Calculated properties

## Zn4S3Te (space group Cm)
DFT (r2SCAN) results
shortest Zn–neighbor distance in the first coordination shell: 2.331 Å
distance from zinc to the furthest atom in its first coordination sphere: 2.581 Å